We ran r2SCAN meta-GGA on Lu2Co15Zn2 in R-3m and found that its enthalpy of formation is -0.08 eV/atom.
We ran r2SCAN+rVV10 on cesium hexafluoroarsenate in R3̄ and found that its enthalpy of formation is -2.71 eV/atom.